TiSnSi₂O₈ [Imm2, #44]
functional: GGA-PBE
energy relative to the ordered Immm structure: -0.223 meV atom⁻¹